When vanadium (V, which isn't a vacancy) on Al's site in α-AlF3 in R-3c is calculated with r²SCAN, the m_loc(V), q = -1, PAW-sphere projection is 2.71 μ_B.